Simulation summary

formula & space group & method & result \\
\hline
N6 Sc1 Zr5(131) surface & C2/m, no. 12 & the study of adsorption in HSE06+D4 (starting from r2SCAN's structures) & adsorption energy of oxygen from HSE06 with the D4 dispersion correction -0.95 eV \\
Li2MgCl4 & Imma & r2SCAN+rVV10 & D$_{calc}$ 2.16 g/cm^3; energy above the convex hull of competing phases -1 meV per atom; cohesion energy 3.64 eV/atom \\